First-principles data

GGA-PBEsol predicts that a silicon atom occupying an aluminum lattice site (site 1 of 3) in Al₆Mn (Cmcm, #63) (substitution level 1/36) has a density of electronic states g(E) within roughly 0.4 eV on either side of the Fermi level of 0.323 states/eV per atom.